Simulation summary

LDA gives GeBi2Se2Te2 (R3m) (remark: doubtful: the gap is so narrow that the bands may be inverted) a m_e* of 0.08 m0. PBE predicts that ordered In0.375Ga0.375Al0.25As (Pm) (remark: doubtful: the gap is so narrow that the bands may be inverted) has a m_e* of 0.03 m0. PBE+D3(BJ) gives a sheet of CdI2-type MgI2 (P-3m1) (3 layers) (remark: doubtful: the result may have an error that comes from the set-up or the analysis) a m_e* of 0.40 m0. r2SCAN gives La3Y3TaNbO14 (P1) (remark: doubtful) a m_e* of 1.63 m0.